ScSe2 [P-1] by HSE → volume per atom 24.5 Å³/atom
LaGeNO2 [Imma] by MACE-MPA-0 (machine-learned potential) → volume per atom 12.1 Å³/atom
Cu2HgSnS4 [I-42m], +0.75% biaxial strain in the (001) plane by GGA-PBEsol → volume per atom 20.9 Å³/atom
SnTiCaO<sub>5</sub> [C2/c, monoclinic] by rigid-ion Morse (force field) → volume per atom 13.4 Å³/atom